DFT results

Task: estimate the DFT-PBEsol result for Sc₂MnRh₃ in Cmmm, no. 65.
Answer: cell volume per atom 15.2 Å3/atom

Task: estimate the DFT-r2SCAN result for Ca₂Ti₂S₃O₃ in Fmm2, no. 42.
Answer: cell volume per atom 16.0 Å3/atom

Q: What does HSE12s give for Ru₂PdNiSiGe₃ in P1, no. 1 (P1 order with 50% unlike pairs)?
A: The N(E) within ~0.4 eV of EF is 0.237 states/eV per atom.

Task: estimate the SevenNet-0 (machine-learned potential) result for Ir₇Ni₃ in C2/m, no. 12 (remark: without LO-TO splitting).
Answer: ω_max(Γ) 203 1/cm

Q: What does vdW-DF-C09 give for InBi in P63/mmc?
A: The N(E) within ~0.2 eV of EF is 0.583 states/eV per atom and the mean Fermi speed is 7.988 10⁵ m/s.

Task: estimate the PET-OMat-S (machine-learned potential) result for Ti₃Ge in Pm3̄n, no. 223.
Answer: Hill shear modulus 46.72 GPa, E_Hill 123.5 GPa, elastic constant C11 192.4 GPa, elastic constant C12 76.82 GPa, elastic constant C44 40.52 GPa and Hill-averaged Poisson ratio 0.322

Task: estimate the HSEsol+SOC result for Ga₄Al₃N₄As₃ in Imm2, no. 44.
Answer: calculated Eg 0.00 eV

Q: What does AM05 give for HgMg₂Te₃ in Imm2, no. 44?
A: The electron effective mass is 0.12 mₑ.

Q: What does HSE06+D3 give for Cl (elemental chlorine) in Fmmm, no. 69?
A: The calculated Eg is 3.47 eV.

Task: estimate the DFT-HSE06 result for ReSnTeS2Se in Cm (+1.5% biaxial strain in the (010) plane).
Answer: calculated Eg 0.00 eV

Q: What does DFT-r2SCAN give for In₂AlPAs₂ in P3m1, no. 156 (at 3 GPa)?
A: The reciprocal of the direction-averaged inverse hole effective mass is 0.199 mₑ.

Q: What does SevenNet-l3i5 (machine-learned potential) give for CoPt2PdSi4 in Pm (remark: without LO-TO splitting)?
A: The ω_max(Γ) is 394 1/cm.

Task: estimate the DFT (LDA) result for Sc₂Al₃SiGe in P1̄, no. 2 (P-1 order with 0% unlike pairs) (remark: doubtful: it includes the strain energy of another functional's geometry).
Answer: formation enthalpy -0.56 eV atom⁻¹

Task: estimate the DFT-PBEsol result for BaAuZn₂Ga in I4mm, no. 107 (remark: without LO-TO splitting).
Answer: ω_max(Γ) 181 1/cm

Task: estimate the DFT-r2SCAN result for MgCdHg₄Se₂Te₄ in C2, no. 5.
Answer: formation enthalpy -0.38 eV atom⁻¹

Task: estimate the DFT-r2SCAN result for CuAu-ordered CuInS2 in P-4m2 (+1% uniaxial strain along [110], other dimensions held).
Answer: energy at which optical absorption first reaches 10 per micrometre 1.886 eV, optical reflectivity at a wavelength of 589 nm 25.78 %, index of refraction n for 589 nm light 2.869, Im(ñ) at 589 nm 0.702, index of refraction n for 193 nm light 2.042 and Im(ñ) at 193 nm 1.925
Experiment gives unstrained CuInS2 (chalcopyrite, I-42d) a refractive index of 2.6.

Task: estimate the DFT-PBEsol result for TiFeCo₄ in F4̄3m, no. 216.
Answer: net spin moment 1.21 μB/atom

Task: estimate the DFT-HSE06 result for AgAuGa₂Se₈ in P1̄, no. 2.
Answer: calculated Eg 0.00 eV

Q: What does SevenNet-0 (machine-learned potential) give for RbEuSe₂ in R3̄m, no. 166?
A: The elastic constant C44 is 14.43 GPa, the Hill-averaged Poisson ratio is 0.312, the polycrystalline longitudinal sound velocity is 2.991 km s⁻¹, the transverse elastic wave velocity in the polycrystal is 1.564 km s⁻¹ and the ΘD (elastic) is 161.9 K.

Q: What does DFT-PBEsol give for Fe₄PtMn₄ in I4/mmm, no. 139?
A: The net spin moment is 0.41 μB/atom.

Q: What does DFT-r2SCAN give for HfSn₃O₈ in C2/m, no. 12?
A: The D_calc is 7.496 g cm⁻³, the average distance from each atom to its closest neighbor is 2.062 Å, the lattice constant a is 9.562 Å, the cell length b is 6.421 Å, the length of lattice vector c is 4.781 Å and the cell angle beta (conventional cell) is 90.16 deg.

Task: estimate the DFT-PBEsol result for Sc₃RhIr₂Ge₃ in Amm2, no. 38.
Answer: cell volume per atom 16.1 Å3/atom

Q: What does rSCAN give for Pt₂S₂SeTe in P2₁/m, no. 11 (at 0.5 GPa)?
A: The calculated Eg is 0.00 eV.

Task: estimate the DFT-r2SCAN result for In₂Ga₃Al₃As₈ in P3m1, no. 156.
Answer: cell volume per atom 24.2 Å3/atom

Task: estimate the DFT-r2SCAN result for SrCa₃SiGe in P1, no. 1.
Answer: electron effective mass 0.25 mₑ

Q: What does DFT-PBEsol give for BaSr₃Au₄Si₄ in C2/m, no. 12?
A: The cell volume per atom is 24.6 Å3/atom.

Task: estimate the rev-vdW-DF2 result for ZnSeO₄ (zinc selenate) in I4₁/a, no. 88 (+1.5% uniaxial strain along [100], other dimensions held).
Answer: median photon energy of the optical transitions 8.223 eV

Q: What does DFT-PBEsol give for Hf₃Zr₂N₄ in C2/m, no. 12?
A: The cell volume per atom is 12.8 Å3/atom.

Q: What does DFT-r2SCAN give for V₃CrC₄ in P4/mmm, no. 123?
A: The K0 is 326 GPa.

Task: estimate the rVV10 result for C₅F₃BrOS in P2₁/c, no. 14 (remark: doubtful: it relaxed to a cell whose proportions differ from the given one's by over 8%).
Answer: lowest zone-center optical phonon frequency (negative if imaginary) 17.22 1/cm

Q: What does PET-OMat-S (machine-learned potential) give for PtNi₆AgAl₈ in Cmmm, no. 65?
A: The Hill shear modulus is 61.86 GPa, the E_Hill is 163.4 GPa, the Hill-averaged Poisson ratio is 0.321, the polycrystalline longitudinal sound velocity is 5.781 km s⁻¹, the transverse elastic wave velocity in the polycrystal is 2.969 km s⁻¹ and the ΘD (elastic) is 422.3 K.

Task: estimate the DFT-r2SCAN result for Ag₄Ru₅ in I4/mmm, no. 139.
Answer: formation enthalpy 0.20 eV atom⁻¹